First-principles data

Calculations on a neutral O monovacancy in Li2TaNbO6 [P4mm, no. 99] (under O-rich growth conditions, 1a site at x = 0, y = 0, z = 0.71) with r2SCAN meta-GGA (remark: Another defect let the crystal relax to a form that is 6 meV per atom lower, so the crystal is unstable at 0 K, and these numbers are for the undistorted form) yield a formation enthalpy of 4.57 eV.
With r2SCAN meta-GGA, we obtain for a neutral Sc monovacancy in Sc3NiC4 [Immm, no. 71] (under Sc-rich growth conditions, 2a site at x = 0, y = 0, z = 0) a formation enthalpy of 4.06 eV.
Calculations on a neutral Zn monovacancy in 10H-ZnS [P6_3mc, no. 186] (2b position, (x, y, z) = (1/3, 2/3, 0.1), Zn-rich chemical potential) with r2SCAN meta-GGA yield a formation enthalpy of 4.66 eV.
With r2SCAN+U, we obtain for a neutral Nb monovacancy in FeNbO4 [C2/m, no. 12] (Nb-rich conditions) a formation enthalpy of 13.87 eV.
With r2SCAN+rVV10, we obtain for a neutral Bi monovacancy in BiIn2S4 [P4/nnc, no. 126] (Bi-rich conditions) a formation enthalpy of 2.49 eV.
Calculations on a neutral Mn vacancy in rhodonite (MnSiO3) [P-1] (site 2i at 0.03 0.12 0.15, Mn-rich) with r2SCAN+U yield a formation enthalpy of 4.33 eV.
With r2SCAN meta-GGA, we obtain for a neutral Zn monovacancy in wurtzite ZnO (Zn-rich conditions) a formation enthalpy of 6.11 eV.
Calculations on a neutral Mn vacancy in TaWMn4 [P-3m1] (site 6i at 0.17 0.83 0.75, Mn-rich) with r2SCAN meta-GGA yield a formation enthalpy of 2.18 eV.
Calculations on a neutral Ni vacancy in Ni2GeSi [Pmn21] (site 2a at 0 0.23 0, Ni-rich) with r2SCAN meta-GGA yield a formation enthalpy of 1.66 eV.
With r2SCAN+rVV10, we obtain for a neutral P monovacancy in Nb2PS10 [P2_12_12, no. 18] (P-rich conditions) (remark: ends as S on P's site beside a vacancy of S) a formation enthalpy of 2.35 eV.
Calculations on a neutral Ca vacancy in Ca2ZnN2 [I4/mmm] (Ca-rich) with r2SCAN meta-GGA yield a formation enthalpy of 5.54 eV.
With r2SCAN meta-GGA, we obtain for a neutral vanadium monovacancy in Ba2V2O7 [P-1, no. 2] (under V-rich conditions, 2i site with fractional coordinates 0.21, 0.95, 0.34) a formation enthalpy of 10.78 eV.